Simulation summary

At the r²SCAN molecular dynamics level, the In recoil in As2GaIn (ZB with CuAu ordering, 4 As nearest neighbours, 144-atom cell, 0 K, PKA direction [-0.48 -0.73 1], 14° off the nearest-neighbour bond, straight-line miss distance 0.6 Å at the As atom 2.5 Å ahead) (remark: not checked against measurements; from the kinematics of one head-on collision with a free atom) shows a minimum H ion energy to give the threshold recoil (for any lasting damage) of 301 eV, a minimum He ion energy to give the threshold recoil (for any lasting damage) of 79.9 eV, a minimum B ion energy to give the threshold recoil (for any lasting damage) of 33.1 eV, a minimum F ion energy to give the threshold recoil (for any lasting damage) of 21.3 eV, a minimum Ar ion energy to give the threshold recoil (for any lasting damage) of 13.6 eV and a minimum As ion energy to give the threshold recoil (for any lasting damage) of 10.9 eV. According to r²SCAN molecular dynamics, the Ga recoil in gallium antimonide (GaSb) (space group F-43m) (struck atom coordinated to 4 Sb, 144 atoms per cell, 0 K, momentum transfer along [0.34 0.92 -1], 49° off the direction to a bonded atom, Ga lying 4.2 Å downrange at a lateral offset of 1.1 Å) (remark: not checked against measurements; from the kinematics of one head-on collision with a free atom) has a minimum H ion energy to give the threshold recoil (for any lasting damage) of 118 eV, a minimum He ion energy to give the threshold recoil (for any lasting damage) of 32.2 eV, a minimum B ion energy to give the threshold recoil (for any lasting damage) of 14.2 eV, a minimum F ion energy to give the threshold recoil (for any lasting damage) of 9.82 eV, a minimum Ar ion energy to give the threshold recoil (for any lasting damage) of 7.14 eV and a minimum As ion energy to give the threshold recoil (for any lasting damage) of 6.62 eV. At the r²SCAN molecular dynamics level, the N recoil in gallium nitride (GaN) (space group P6_3mc) (wurtzite, PKA bonded to 4 Ga, 192-atom supercell at 0 K, recoil direction [-0.37 1 -0.63 0.32], 20° from the direction to a bonded neighbor, impact parameter 0.7 Å with the Ga atom 1.8 Å ahead) (remark: not checked against measurements; may depend on the k-points and the cell's size; from the kinematics of one head-on collision with a free atom) shows a minimum H ion energy to give the threshold recoil (for any lasting damage) of 113 eV, a minimum He ion energy to give the threshold recoil (for any lasting damage) of 41.1 eV, a minimum B ion energy to give the threshold recoil (for any lasting damage) of 28.9 eV, a minimum F ion energy to give the threshold recoil (for any lasting damage) of 29.1 eV, a minimum Ar ion energy to give the threshold recoil (for any lasting damage) of 36.9 eV and a minimum As ion energy to give the threshold recoil (for any lasting damage) of 53.5 eV. According to r²SCAN molecular dynamics, the B recoil in boron nitride (BN) (space group F-43m) (PKA bonded to 4 N, 184-atom supercell, T = 0 K, recoil about 3° off [111] and 3° from the direction to a bonded neighbor, impact parameter 0.1 Å with the N atom 1.6 Å ahead) (remark: not checked against measurements; from the kinematics of one head-on collision with a free atom) has a minimum H ion energy to give the threshold recoil (for any lasting damage) of 120 eV, a minimum He ion energy to give the threshold recoil (for any lasting damage) of 47.4 eV, a minimum B ion energy to give the threshold recoil (for any lasting damage) of 37.4 eV, a minimum F ion energy to give the threshold recoil (for any lasting damage) of 40.5 eV, a minimum Ar ion energy to give the threshold recoil (for any lasting damage) of 55.8 eV and a minimum As ion energy to give the threshold recoil (for any lasting damage) of 84.9 eV.